Computed values

* Ta2W (space group Fmmm), (100) surface, 8.1 Å film: GGA-PBEsol work function 4.0 eV
* ordered Mg₀.₆Zn₀.₄O(110) surface (space group I4/mmm, no. 139), slab thickness = 4.2 Å: r²SCAN+D3(BJ)-ATM ionization potential 5.1 eV
* LaAsO₃(001) surface (space group P2₁/m, no. 11), slab thickness = 6.1 Å: BLYP electron affinity 1.5 eV
* Mg3Hf3Tl2 (space group Amm2), neutral Mg vacancy (site 2 of 2), 32-atom cell: LDA density of states within about 0.4 eV of the Fermi level 0.662 states/eV per atom
* TiAuCu₂ (space group P4/mmm, no. 123): BLYP net magnetic moment 0.1 μB per atom
* InAlSb2 (space group R3m): GGA-PBE calculated smallest direct gap 0.465 eV
* TiTa₂Nb₂N₅(100) surface (space group C2/m, no. 12), slab thickness = 3.5 Å: GGA-PBE density of states within about 0.2 eV of the Fermi level 0.361 states/eV per atom
* Ge3Sn3Si2 (space group Cm): GGA-PBE shear modulus (Hill average) 35.25 GPa, Young's modulus (Hill average) 85.96 GPa, highest zone-centre vibration of the computed cell 350.9 cm⁻¹, energy of mixing from Ge3Si5 and Ge3Sn5 in the Cm structure 75.50 meV/atom
* SnHf2SiO8 (space group P-1): RPBE (remark: doubtful: it includes the strain energy of another functional's geometry) energy of mixing from SnSi3O8 and SnHf3O8 in the C2/m structure 62.38 meV/atom
* CsK3Cl4 (space group R-3m): PET-OMat-S (machine-learned potential) volume 35 Å³ per atom
* Ni₃Sn₄(110) surface (space group C2/m, no. 12), slab thickness = 7.7 Å: optB88-vdW (remark: doubtful: it includes the strain energy of another functional's geometry) surface energy 1.2 J/m²
* Mg2ZnSSe2 (space group I-4m2), As substituting for Zn, 20% As: WC calculated widest gap near the Fermi level 1.375 eV, calculated gap between filled and empty levels 0.278 eV
* t-LaVO₄(110) surface, slab thickness = 7.9 Å: r²SCAN surface energy 0.8 J/m²
* rocksalt KF(110) surface, slab thickness = 5.6 Å: PW91 calculated smallest direct gap 4.361 eV [experiment: bulk KF (rocksalt, Fm-3m): band gap = 10.7 eV]
* In₂GaP₃(112̄0) surface (space group P3m1, no. 156), slab thickness = 10.1 Å: GGA-PBEsol mean distance to the nearest neighbour 2.432 Å, distance between the film's outermost nuclei 8.796 Å, shortest distance between two atoms 2.315 Å
* Si₂GeO₆ (space group C2, no. 5): GGA-PBEsol static dielectric constant 5